{"formula": "Rb3Sb2Br9", "sg": "P21/c", "xc": "r²SCAN+rVV10", "electron mass (at 19° from the normal to the bc plane) [m_e]": 0.66, "electron mass (at 19° from c) [m_e]": 0.90, "electron mass (along b) [m_e]": 1.1}